Calculated properties

Formula & Symmetry & System & Method & Remark & Result \\
\hline
HfZrO4 & P21 & Ce on Zr's site, an ordered alloy & DD-RSH-CAM & less sure for a partly filled d or f shell; not checked against measurements & acceptor ionization energy (0/-) 4.21 eV; (0/-) charge transition level below the CBM 2.53 eV \\
LuNi & Pnma, no. 62 & relaxed using the r2SCAN functional, b the shortest axis and a the longest & PBEsol + Boltzmann transport with a constant mean free path & not checked against measurements & [ρ(B) − ρ(0)]/ρ(0) (orbital, B ⊥ J, mean of three axes, Bλ = 100 T nm) 1.0 %; [ρ(B) − ρ(0)]/ρ(0) (orbital, B ⊥ J, mean of three axes, Bλ = 1000 T nm) 32 %; longitudinal orbital MR (three-axis average, field × mean free path = 100 T nm) 0.74 %; longitudinal orbital MR (three-axis average, field × mean free path = 1000 T nm) 19 % \\
single phosphorus solute atom on a substitutional site 0.7 Å below the (10-10) surface of ruthenium & - & P moves off-site on relaxation & rev-vdW-DF2 & this method missed its lab check on pure metals & substitution energy of P for Ru (P referenced to gas-phase PH3 minus 3/2 H2, Ru to solid Ru) -1.55 eV; segregation energy ΔE_seg referenced to a like site 4.6 Å beneath the surface (negative values favour this site) -1.84 eV \\
gaseous TiF4(OMe2) & - & name: (dimethyl ether)tetrafluorotitanium & ωB97X-D3(BJ) & - & Ti Hirshfeld charge 0.70 e; lowest F Hirshfeld atomic charge -0.24 e; maximum F partial atomic charge (Hirshfeld) -0.23 e; Hirshfeld charge on the dimethyl ether ligand 0.23 e \\
amorphous SiO2 with 4.1 OH/nm² & - & bis(ethylcyclopentadienyl)ruthenium adsorbed on a full inhibitor layer of tris(dimethylamino)(methyl)silane (bound by SiMe(NMe2)3 + H* → SiC5H15N2* + C2H7N; 1.4 per nm²), cell footprint 1.45 nm² & optB88-vdW//r2SCAN+rVV10 & not checked against measurements; one patch of a glass that a learned potential made; the slab has a lower form & molecular E_ads, negative for exothermic adsorption -1.17 eV \\
ZnO (zinc oxide) & - & complex formed by an Al-for-Zn substitution and a vacancy on the Zn sublattice (AlZn–VZn), charge 0, spin 1/2, about C1 symmetry, nucleus: Al with 4 O at 1.73 to 1.80 Å, part of the defect, 5.26 Å from the atom with the most spin & DFT-HSE06 & - & e²qQ/h of ²⁷Al -6.19 MHz; ηQ 0.12; net spin within the atom's Voronoi cell 0.000 electrons \\
Si (silicon) & Fd-3m, no. 227 & cleavage along a (111) plane doped with Zn at Si sites, zinc sheet concentration 1.95/nm², equivalent to 1 in every 4 primitive planar cells, neutral supercell, split at an interlayer distance of 2.36 Å & DFT-r2SCAN & not checked against measurements & change in the work of rigid separation from the pure host value, per zinc atom -1.09 eV; theoretical cohesive strength for rigid-block separation 20.4 GPa; change in peak cohesive stress (σ_max − σ_max,pure)/σ_max,pure -8.2 % \\
gas-phase reaction Cu(acac) → Cu + acac & - & acac: acetylacetonato & a collision-limit estimate on r2SCAN-D4//PBE0-D3(BJ) & not checked against measurements & maximum possible log10 k∞ at 200 °C, k∞ in s⁻¹ -20.2; maximum possible log10 k∞ at 300 °C, k∞ in s⁻¹ -13.6; maximum possible log10 k∞ at 400 °C, k∞ in s⁻¹ -9.0 \\
wurtzite AlN with Sc on 50% of the cation sites & - & (0001) film at +1% biaxial strain, one quasi-random Al24Sc24N48 cell & r2SCAN+rVV10 & not checked against measurements & a-axis length 3.418 Å; lattice constant c 4.706 Å \\
amorphous HfO2 with 6.7 OH/nm² & - & reaction C4H7O2* + H* → C3H8 + CO2* at a full inhibitor layer of butanoic acid (bound by nPrCOOH + OH* → C4H7O2* + H2O; 5.0 per nm²), cell footprint 1.19 nm² & transition-state theory on r2SCAN+rVV10 & this method missed its lab check on layers' densities and losses; one patch of a glass that a learned potential made; with estimated vibrations & decadic logarithm of the prefactor k0 (in s⁻¹) for the forward step at 250 °C 13.5; log10 of the forward rate constant in s⁻¹ at 250 °C -15.3 \\
pristine TiN(100) & - & reaction Ru(EtCp)(dmpd) → Ru(EtCp)* + dmpd* (Ru(EtCp)(dmpd) = (2,4-dimethylpentadienyl)(ethylcyclopentadienyl)ruthenium) at a full inhibitor layer of aniline (bound by aniline → C6H6N* + ½ H2; 4.5 per nm²), less one molecule per cell,, cell footprint 1.78 nm² & r2SCAN+rVV10 & not checked against measurements; a structure isn't fully relaxed; from a constrained structure, not a true saddle; the inhibitors move aside, over an unknown barrier & transition-state energy relative to the separated reactants 3.57 eV; inhibitor-induced shift in transition-state energy (inhibited minus uninhibited surface, each at its best site) 3.49 eV \\
isolated slab with 6 metal-atom layers built from bulk P42/nmc HfO2 in the (101) orientation & - & hkl for a 3.6 × 3.6 × 5.2 Å cell, adsorbate-free, 1 Hf → Be substitution + 1 O vacancy per 45 Å² cell, Be in cation layer 1 from the surface & r2SCAN+rVV10 & not checked against measurements; the doped film is only metastable & ECN_av(Be) 3.0; average Be bond length 1.569 Å; average q_Bader(Be) 1.73 e; min. V_O–Be spacing 3.34 Å; mean change of the bond vectors well away from the dopants 0.01 Å \\
TiO2 (anatase) (101) surface, clean before treatment, with O loss of 2.6 atoms/nm² compensated by 2 Br per lost O & - & simulation cell with a 1.16 nm² cross-section parallel to the surface & HSE06//r2SCAN+rVV10 & - & change in vacuum level on surface modification, aligned to the potential in the slab interior 0.97 eV \\
H2S adsorbed on bare diamond(100), with symmetric dimers (2×1) & - & coverage 0.99 per nm², intact & r2SCAN+rVV10 & a lower magnetic state wasn't used; at best metastable, as a reacted form is lower in r2SCAN+rVV10 & deformation energy of the substrate 0.01 eV; adsorbate distortion energy 0.00 eV; interaction energy between the distorted adsorbate and distorted surface -0.31 eV; adsorption energy contribution from nonlocal vdW correlation -0.17 eV; change in zero-point energy upon adsorption 0.03 eV; maximum adsorbate vibrational wavenumber (harmonic approximation) 2691 cm-1 \\
amorphous HfO2 capacitor with TiN(001) electrodes & - & model's 16 Hf atoms bonded to seven O in the amorphous HfO2 in a stack & PBEsol on r2SCAN geometries & atoms' shifts narrowly missed their lab check; one small model of the interface; the stack has a lower, rebuilt form; the shift's zero is unsure by a few tenths of an eV; the frozen core made Hf's shifts 21% too large in test molecules & mean Hf 4f initial-state CLS with respect to the average line position 3–5.5 Å from the metal in a-HfO2 0.25 eV; lowest Hf 4f binding energy shift without final-state screening, with zero at the mean line in amorphous HfO2 at a distance of 3 to 5.5 Å from the metal -0.24 eV; highest Hf 4f binding energy shift in the initial-state approximation, relative to the average binding energy in amorphous HfO2 at 3–5.5 Å from the metal 0.63 eV \\
gas-phase ion-pair formation e⁻ + TiCl3(OPh) → TiCl3⁻ + OPh⁺ + e⁻ & - & - & r2SCAN-D4//ωB97X-D3(BJ) & not checked against measurements & thermochemical reaction threshold ΔE(0 K) 10.36 eV \\
CO2 adsorbed on Ni(111) & - & - & detailed balance with unit sticking on rev-vdW-DF2 & this method missed its lab check on binding energies & lg(k_des/s⁻¹) at T = 200 °C 12.5; lg(k_des/s⁻¹) at T = 300 °C 12.6; lg(k_des/s⁻¹) at T = 400 °C 12.7 \\
ZnInGaO4 (indium gallium zinc oxide) & R3m, no. 160 & Zr-for-Ga substitution (ZrGa) & DD-RSH-CAM + a hydrogenic model with r2SCAN's band mass & less sure for a partly filled d or f shell; the host's gap may be too wide; this method missed its lab check & (+/0) charge transition level above the VBM 4.44 eV; donor ionization energy (+/0) 0.03 eV \\
amorphous Al2O3 with 7.2 OH/nm² & - & reaction OctPO3H2 → C8H18O3P* + H* (by O-H scission; OctPO3H2 = octylphosphonic acid), cell footprint 2.22 nm² & ωB97M-V//r2SCAN+rVV10 & r2SCAN+rVV10 missed its lab check on barriers; includes a surface proton's move; one patch of a glass that a learned potential made; other bonds change too; the slab has a lower form & activation barrier from the adsorbed state 0.66 eV \\
gas-phase dissociative electron attachment e⁻ + GeMe3(SiCl3) → GeMe2(SiCl3)⁻ + CH3 & - & - & r2SCAN-D4//ωB97X-D3(BJ) & not checked against measurements & thermochemical reaction threshold ΔE(0 K) 0.77 eV \\
ScNi & Pm-3m, no. 221 & relaxed using the r2SCAN functional & PBEsol + Boltzmann transport with a constant mean free path & not checked against measurements & [ρ(B) − ρ(0)]/ρ(0) (orbital, B ⊥ J, mean of three axes, Bλ = 100 T nm) 0.46 %; [ρ(B) − ρ(0)]/ρ(0) (orbital, B ⊥ J, mean of three axes, Bλ = 1000 T nm) 13 %; longitudinal orbital MR (three-axis average, field × mean free path = 100 T nm) 0.37 %; longitudinal orbital MR (three-axis average, field × mean free path = 1000 T nm) 8.7 % \\
substitutional Zr–S vacancy complex, with Zr at the W site, in freestanding monolayer 2H-WS2 & - & - & rev-vdW-DF2 & a lower bound, as the guest's own compounds aren't counted; not checked against measurements & E_form (neutral, W-rich, hcp Zr reservoir) 1.12 eV; E_form (neutral, S-rich, hcp Zr reservoir) -0.12 eV \\
bare copper (111) substrate & - & band of the scissor of CH2 bonded to C and S (one mode per cell) at the reacting site after the step EtSH → SEt* + H* (EtSH dissociates at a bond to H), cell covering 0.9 square nanometres & r2SCAN+rVV10 & such values missed their lab check in r2SCAN+rVV10; the product may have lower forms & harmonic normal-mode frequency 1440 cm-1 \\
NH-for-Se substitution in a free-standing octahedral (1T) PtSe2 monolayer & - & - & rev-vdW-DF2 & - & lowest-energy charge state for a mid-gap Fermi level 0.00 e \\
the aqueous equilibrium [Ni(C6H6O7)(H2O)3] ⇌ [Ni(C6H5O7)(H2O)3]⁻ + H⁺ & - & ligand, in any protonation state: citrate & ωB97M-V/SMD//B3LYP-D4 with 12 explicit outer waters & this method missed its lab check; the method's mean absolute error on like measurements is 1.6 log units & acidity constant pK_a at 25 °C 3.2; ΔG° of reaction at 25 °C 18.2 kJ/mol \\
displacement of H2O from neutral [GaCl3(H2O)] by Cl⁻ in water to give the [GaCl4]⁻ anion & - & - & ωB97M-V/SMD//B3LYP-D4 with 12 explicit outer waters & this method missed its lab check; the method's mean absolute error on like measurements is 1.8 log units & log10 K_assoc at T = 25 °C -3.0; ΔG° of reaction at 25 °C 16.8 kJ/mol \\
a-HfO2-coated a-InGaZnO4 & - & Zn atom (bonded to 5 O at 2.00 to 2.28 Å; 3.8 Å into the amorphous InGaZnO4 from the interface) in a stack & PBEsol ΔSCF on HSE06 geometries & atoms' shifts narrowly missed their lab check; one small model of the interface & Zn 2p XPS peak shift towards higher binding energy from the average position inside the amorphous InGaZnO4 0.10 eV; initial-state Zn 2p CLS (vs. a-InGaZnO4 interior average) 0.07 eV; Zn 2p binding-energy shift due to final-state effects (reference: average line inside the amorphous InGaZnO4 film) 0.03 eV \\
reaction SiHCH3* → CH3* + SiH* on Si/Ti-terminated C54-TiSi2(131) (axes a < b < c) & - & - & harmonic transition-state theory on r2SCAN+rVV10//rev-vdW-DF2 & the same calculation in rev-vdW-DF2 missed its lab check on barriers & log10(kf/s⁻¹) at 200 °C 4.3; log10(kf/s⁻¹) at 300 °C 5.8; log10(kf/s⁻¹) at 400 °C 6.8; log10 of the reverse rate constant in s⁻¹ at 300 °C, per site at unit coverages 8.5 \\
N_O defect in a-In-Ga-O (In/Ga = 1/2) & - & on a threefold-coordinated O site with Ga (1.81, 1.86 Å) and In (2.06 Å) neighbors in the pristine host & DFT-HSE06 & a learned potential made the glass; not checked against measurements, and a related check on crystals missed; a single hole may be bound too weakly; one site in one model & U_eff 0.51 eV \\
amorphous gallium-zinc oxide (1:2 Ga:Zn) & - & Zn atom (neighbours O at 1.87, 1.87, 1.99 and 2.38 Å; nearest metal Zn at 2.75 Å; 4.68 Å from the defect) at an O vacancy (charge +1; the missing O was bonded to 1 Ga and 2 Zn; nearest metals Ga at 1.9 Å, Zn at 2.2 Å, Zn at 2.3 Å, Zn at 3.3 Å and Zn at 3.4 Å) & LAK on r2SCAN geometries & a learned potential made the glass; this form is never the stable one in HSE06 & s-orbital spin population in the atom's PAW sphere 0.006 electrons; on-site p spin magnetisation within the PAW radius 0.004 electrons; d component of the site-projected spin magnetisation (PAW sphere) 0.001 electrons \\
non-polar orthorhombic (Pbcn) HfO2 with Sc on 3.12% of the cation sites and Nb on 3.12% of the cation sites & - & stress-free, one quasi-random Hf30ScNbO64 cell & DFT-r2SCAN & not checked against measurements & energy referenced to the polar Pca21 structure 15.6 meV per formula unit \\
reaction Ir(cyclo[CCH2CH2CHCHCH2CH2CH])(EtCp)* → Ir(EtCp)* + cyclo[CCH2CH2CHCHCH2CH2CH]* on Ir(111) & - & - & harmonic transition-state theory on rev-vdW-DF2 & this method missed its lab check on barriers; no saddle was found on the path & log10(kf/s⁻¹) at 200 °C 0.2; log10(kf/s⁻¹) at 300 °C 2.8; log10(kf/s⁻¹) at 400 °C 4.6; log10 of the reverse rate constant in s⁻¹ at 300 °C, per site at unit coverages 1.3 \\